First-principles data

Calculations on H_i near the a-HfO2/a-In2O3 interface (3.4 Å into the amorphous HfO2 from interface 1, bonded to 1 O at charge +1, bonded to 2 Hf at charge -1) with hybrid DFT (HSE06) (remark: one site in one model; a metastable level; not converged with the cell's size; its depth differs with its charge; this method missed its lab check) yield a thermodynamic charge-state transition energy (0/-1) measured from the valence band top of amorphous In2O3 of 0.65 eV, a trap depth below the conduction band of amorphous In2O3, 0/-1 transition of 1.39 eV, a thermodynamic charge-state transition energy (0/-1) measured from the valence band top of amorphous HfO2 of 0.92 eV and a trap depth below the conduction band of amorphous HfO2, 0/-1 transition of 4.63 eV.